DFT results

We ran GGA-PBEsol on RuNb2Ti2 (I4/mmm, no. 139) and found that its bulk modulus B_0 is 179 GPa.

We ran PET-OMat-S (machine-learned potential) on SnAlZr4 (I422, no. 97) and found that its arithmetic mean of the Voigt and Reuss shear moduli is 59.84 GPa, its Hill Young's modulus E_H is 150.1 GPa, its c11 is 161.5 GPa, its c12 is 66.33 GPa, its c13 is 70.09 GPa and its c33 is 179.7 GPa.

We ran GGA-PBEsol on ZnAg2 (I4/mmm, no. 139) (-1.2% biaxial strain in the (100) plane) and found that its volume per atom is 15.6 Å³/atom.

When chalcopyrite SnCdAs2 (I-42d, no. 122) is calculated with PBEsol0, the volume per atom is 27.4 Å³/atom.

We ran AM05 on Al2SiTe (I-42d, no. 122) (remark: doubtful) and found that its electron effective mass m* is 0.34 m0.

We ran GGA-PBEsol on Al2PAs (P3m1, no. 156) (+3% uniaxial strain along [0001], other dimensions held) (remark: without LO-TO splitting) and found that its highest phonon wavenumber at q = 0 (without LO–TO splitting) is 401 cm⁻¹.

We ran PET-MAD-S 1.6+D3(BJ) (machine-learned potential) on GaFrS2 (C2/c, no. 15) and found that its bulk modulus B_0 is 19 GPa.

When Sc2AlGaN4 (C2/m) (+1.2% biaxial strain in the (001) plane) is calculated with DFT-LDA, the computed minimum vertical band gap is 1.433 eV.

When Ag4SiGeSeS5 (Cm) is calculated with AM05 (remark: doubtful: it includes the strain energy of another functional's geometry), the formation enthalpy is -0.22 eV atom⁻¹.

When BaAgGe3 (I4mm) is calculated with GGA-PBEsol, the bulk modulus B_0 is 65 GPa.

When Ag2NaPd3O6 (P2/m, no. 10) is calculated with r²SCAN, the formation enthalpy is -0.59 eV atom⁻¹.

When V2Mg3O8 (Cmce, no. 64) (+1.5% biaxial strain in the (100) plane, other dimensions held) is calculated with r²SCAN (remark: without LO-TO splitting), the highest phonon wavenumber at q = 0 (without LO–TO splitting) is 915 cm⁻¹.

We ran r²SCAN on ZnLi2BrCl3 (Cm, no. 8) and found that its mean interatomic distance between bromine and its 3 nearest neighbouring atoms is 2.490 angstrom and its mean interatomic distance between chlorine and its 3 nearest neighbouring atoms is 2.344 angstrom.

When In2CdSiAsP3 (Cm, no. 8) is calculated with r²SCAN, the volume per atom is 24.1 Å³/atom.

We ran GGA-PBEsol on AlWMo (Fmm2, no. 42) and found that its bulk modulus B_0 is 214 GPa.

When GaAl2InPSb3 (Cm, no. 8) is calculated with GGA-PBEsol, the arithmetic mean of the Voigt and Reuss shear moduli is 29.34 GPa, the Hill Young's modulus E_H is 74.89 GPa, the highest Γ-point phonon frequency of the simulation cell is 361.4 cm⁻¹, the formation energy referenced to the R3m phases of InGa3PSb3 and InAl3PSb3 is 1.902 meV per atom, the Poisson's ratio (Voigt–Reuss–Hill average) is 0.276 and the Vickers hardness predicted by an empirical model is 4.431 GPa.